terbium oxide selenide in P-3m1 by r2SCAN → electron band mass 0.63 m0
GaNi4Pu2Si3 in P-4m2 by r2SCAN → average partial charge on plutonium by Bader partitioning 1.45 e, average partial charge on nickel by Bader partitioning -0.67 e, average partial charge on gallium by Bader partitioning 0.11 e, average partial charge on silicon by Bader partitioning -0.12 e
C4H14N2O10Te2V2 in P-1 by r2SCAN+U+rVV10 → principal EFG component Vzz at the N site 2.05 ×10²¹ V/m², quadrupole asymmetry parameter for nitrogen 0.41, N quadrupolar coupling magnitude 1.01 MHz, N NQR frequency ν_NQR (highest line) 0.865 MHz, principal EFG component Vzz at the V site -2.29 ×10²¹ V/m², quadrupole asymmetry parameter for vanadium 0.75
CoLaCa2Ba in P4/mmm by r2SCAN → principal EFG component Vzz at the Ba site 0.14 ×10²¹ V/m², quadrupole asymmetry parameter for barium 0.00, Ba quadrupolar coupling magnitude 0.785 MHz, Ba NQR frequency ν_NQR (highest line) 0.392 MHz, principal EFG component Vzz at the Ca site -5.00 ×10²¹ V/m², quadrupole asymmetry parameter for calcium 0.14
(CH6N3)(BF4) in R3m by r2SCAN+rVV10 → N 2p orbital occupancy per atom 4.2, band center ε_2p − E_VBM of occupied N states -4.69 eV, F 2p orbital occupancy per atom 5.6, band center ε_2p − E_VBM of occupied F states -4.13 eV
AgCs2I5 in Fmmm by r2SCAN+rVV10 shifted to the HSE06 gap → real part of the refractive index for E ∥ a at 589 nm 1.82, b-axis refractive index at 589 nm 3.05, RI at 589 nm (along c) 2.20
In3Pt4MgSr2 in P-4m2 by r2SCAN → average volume of strontium atoms by Bader partitioning 19.6 Å^3, average volume of magnesium atoms by Bader partitioning 7.1 Å^3, average volume of platinum atoms by Bader partitioning 30.9 Å^3, average volume of indium atoms by Bader partitioning 20.3 Å^3
PtErGe2 in Immm by r2SCAN → electronic density of states N(EF) with SO coupling 0.26 per eV per atom
Pb3O2(SO4) in P21/m by r2SCAN+rVV10 → dNN(S–O) 1.47 angstrom, dNN(Pb–O) 2.19 angstrom
MnAgNaBr4 in Imma by HSE06 → largest absolute integrated magnetization in any Mn atomic sphere 4.45 Bohr magnetons
Rh2Zr2Y in I4/mmm by r2SCAN → absorption cross section per unit volume of a small sphere in water from 400 to 700 nm 14 μm²/μm³, absorption cross section per unit volume of a small sphere in water from 700 to 1350 nm 5.9 μm²/μm³
Pt5CoSc6 in Cmmm by r2SCAN → C11 218 GPa, C12 95.4 GPa, C13 114 GPa, C22 211 GPa, C23 113 GPa, C33 200 GPa
Cs5SbSe4Br2 in Amm2 by r2SCAN+rVV10 → calculated bandgap 2.06 eV
ScHCl in R-3m by HSE06 → calculated bandgap 0.00 eV
C8H5F3N2O in P-1 by r2SCAN+rVV10 → ΔE(VB1–VB2) 0.42 eV
ZrHf3 in Imm2 by r2SCAN → real part of the dielectric function at 633 nm 4.4, imaginary dielectric function ε2(633 nm) 30